Simulation summary

Al2Pd3Ca (P6/mmm, #191) by PBEsol → shear modulus (Hill average) 59.99 GPa, Young's modulus (Hill average) 153.9 GPa, elastic constant C11 188.0 GPa, elastic constant C12 62.87 GPa, elastic constant C13 86.36 GPa, elastic constant C33 224.7 GPa
MgIrCoAl (F-43m), (110) surface, 4.2 Å film by r²SCAN → work function 3.76 eV
SnPtSe, (100)-oriented film, approx. thickness 9 Å, Si instead of the outermost Sn by PBEsol → mean distance to the nearest neighbour 2.446 Å, height between the outermost atoms 7.811 Å, distance from a replaced site to the nearest atom of the rest of the film 2.275 Å
Ni2B (I4/mcm), Te substituting for B, 1 in 8 by r2SCAN+SOC → density of states within about 0.4 eV of the Fermi level 0.571 states/eV per atom
ordered ReS1.5Se0.5 (P-1, #2), 2D sheet, 1-layer-thick film by rev-vdW-DF2 → hole mass (harmonic mean over directions) 0.875 m_e
WNbS2Se2 (C2/m, #12) by mTASK → density of states within about 0.4 eV of the Fermi level 0.399 states/eV per atom
Ag3CuSr4Ba4Sb4 (P-43m, #215) by revPBE0 → theoretical band gap 1.09 eV
MnTa (Pm-3m, #221), (1 1 0) slab, 6.4 Å thick film by HSE06 → theoretical band gap 0.00 eV